First-principles data

Ag₃InCl₆ (space group P3̄1c, trigonal) by r²SCAN+rVV10 -> volume 23.5 Å³/atom
MoMn (space group Pm3̄m, cubic) by DFT-r2SCAN -> largest atomic moment 2.74 μB, magnetisation 0.58 T, size of the spin polarisation at Fermi level 49 %
BaMg₂Cu₂ (space group I4/mmm, tetragonal) by DFT-PBE -> density 4.34 g/cm³, cohesive energy 2.44 eV/atom, states at Fermi level 0.55 per eV per atom
TlSbTeSe (space group Pm, monoclinic) by r²SCAN+rVV10 -> formation energy -0.30 eV/atom
K₅AuP₂ (space group P6₃/mmc, hexagonal) by DFT-PBE -> formation energy -0.40 eV/atom
Nb₂AsTe₂ (space group P3̄m1, trigonal) by r²SCAN+D4 -> calculated band gap 0.00 eV
LiCa₄MnRu₂O₁₂ (space group P2₁/c, monoclinic) by r²SCAN+U (remark: the magnetic order is undecided) -> net magnetic moment 0.10 μB/atom
CaSb₂O₄ (space group I4/mmm, tetragonal) by r²SCAN+rVV10 -> density 5.43 g/cm³, energy above competing phases 51 meV/atom, cohesive energy 4.77 eV/atom